Calculated properties

1. CaZn3O4 (I-42m): DFT-PBEsol mean atomic volume 13.0 A^3/atom
2. ZrHf2Sc (Pmm2): DFT-PBEsol mean atomic volume 22.0 A^3/atom